According to PBE+D3(BJ), a sheet of WMoS4 in Pmma (1 layer) has an electron affinity χ of 4.0 eV.